Calculated properties

3C-SiC in F-43m, vanadium (V, which isn't a vacancy) on Si's site, 3C polytype, charge -1, spin 1, about Td symmetry, nucleus: C with 4 Si at 1.88 to 1.90 Å, 3.61 Å from the atom with the most spin, mean of 12 alike / HSE / smallest-magnitude principal value of the ¹³C hyperfine tensor -0.47 MHz / intermediate-magnitude principal value of the ¹³C hyperfine tensor -0.54 MHz / ¹³C hyperfine principal value A_zz (largest in magnitude) 0.78 MHz / core polarisation term of the ¹³C isotropic HFCC 0.02 MHz